Simulation summary

A C atom (bonded to 3 H and N; C-N 1.46 Å) of intact adsorbed Sn(NMe2)4 on bare monoclinic HfO2(-111) (coverage 0.76 per nm²) was studied in r2SCAN on r2SCAN+rVV10 geometries, where its ground-state Bader charge of C equals 0.35 e, its q_Bader(C) with the core hole (hole charge included) equals -0.80 e and its change in adsorbate Bader electron population from the ground state to the core-hole state (overestimates electron transfer) equals 0.17.
A C atom (in CH3; bonded to 3 H, and to Al of the surface) of reacted GaMe3 (split into C2H6Ga (on Al and F) and CH3 (on Al)) on (0001)-oriented AlN with three-quarters of a monolayer of fluorine atoms, referenced to the topmost aluminum layer (adsorption density 1.00 nm⁻²) was studied in r2SCAN on r2SCAN+rVV10 geometries (remark: the slab has an unscreened polarization field; other products may be lower), where its ground-state Bader charge of C equals -0.74 e, its q_Bader(C) with the core hole (hole charge included) equals -1.40 e and its change in adsorbate Bader electron population from the ground state to the core-hole state (overestimates electron transfer) equals 0.20.
Within r2SCAN meta-GGA, the complex formed by gallium on the silicon site and chlorine on the carbon site in 4H-carborundum (4H host, defect charge +2, C site (C–Si 4 × 1.89 Å) and Si site (Si–C 4 × 1.89–1.90 Å)) is found to have an average Bader charge of 3 C atoms 2.4 Å from the defect center of -2.50 e, an average Bader charge of 2 Si atoms 2.8 Å from the defect center of 2.75 e, a net Bader charge of one silicon atom located 2.9 Å from the centre of the defect of 2.76 e, an average Bader charge of 5 C atoms 3.3 Å from the defect center of -2.76 e, an average Bader charge of 2 Si atoms 3.6 Å from the defect center of 2.79 e and an average Bader charge of 2 Si atoms 3.8 Å from the defect center of 2.77 e.
Within r2SCAN on r2SCAN+rVV10 geometries, a C atom (bonded to 2 H and 2 C; C-C 1.50 to 1.52 Å) of intact adsorbed Ru(EtCp)2 on bare β-Si3N4(0001) (coverage 0.67 per nm²) (remark: the surface is metastable, as it has a lower form; partly dissociated, with a bond stretched by over 18%) is found to have a ground-state Bader charge of C of 0.07 e, a q_Bader(C) with the core hole (hole charge included) of -1.11 e and a change in adsorbate Bader electron population from the ground state to the core-hole state (overestimates electron transfer) of 0.27.
A C atom (in a molecule with no bond to the surface; bonded to 3 H and C; one of 6 alike) of intact adsorbed W(NtBu)2(NMe2)2 on α-cristobalite SiO2(101) with 2.4 OSiMe3 and 2.4 OH per nm² (coverage 0.61 per nm²) was studied in r2SCAN on r2SCAN+rVV10 geometries (remark: one of several forms of this termination), where its ground-state Bader charge of C equals 0.01 e, its q_Bader(C) with the core hole (hole charge included) equals -1.08 e, its change in adsorbate Bader electron population from the ground state to the core-hole state (overestimates electron transfer) equals 0.04 and its highest minus lowest initial-state C 1s core-level shift (CLS) among like atoms equals 0.25 eV.
A C atom (bonded to H and 2 C; one of 3 alike) of intact adsorbed MgCp2 on bare TiN(100) (coverage 0.86 per nm²) was studied in r2SCAN on r2SCAN+rVV10 geometries (remark: partly dissociated, with a bond stretched by over 18%), where its ground-state Bader charge of C equals -0.04 e, its q_Bader(C) with the core hole (hole charge included) equals -1.24 e, its change in adsorbate Bader electron population from the ground state to the core-hole state (overestimates electron transfer) equals 0.63 and its highest minus lowest initial-state C 1s core-level shift (CLS) among like atoms equals 0.23 eV.
Within r2SCAN on r2SCAN+rVV10 geometries, a C atom (in C2H7GaNO; bonded to 3 H and N; one of 2 alike) of the adsorbed product of the step O-Ga(NMe2)2* + H2O → O-Ga(NMe2)(OH)* + HNMe2 (earlier: Ga(NMe2)3 monomer binds at O-H and loses NMe2 as HNMe2) on hydroxylated wurtzite ZnO(0001) (5.6 bridging OH/nm²) (adsorption density 0.92 nm⁻²) (remark: the slab has an unscreened polarization field; the product may have lower forms) is found to have a ground-state Bader charge of C of 0.32 e, a q_Bader(C) with the core hole (hole charge included) of -0.78 e and a change in adsorbate Bader electron population from the ground state to the core-hole state (overestimates electron transfer) of 0.18.
A C atom (bonded to 3 H and Al; C-Al 1.97 Å) of intact adsorbed AlMe2Cl on bare GaAs(110) surface (adsorption density 0.74 nm⁻²) was studied in r2SCAN on r2SCAN+rVV10 geometries, where its ground-state Bader charge of C equals -0.71 e, its q_Bader(C) with the core hole (hole charge included) equals -1.40 e and its change in adsorbate Bader electron population from the ground state to the core-hole state (overestimates electron transfer) equals 0.19.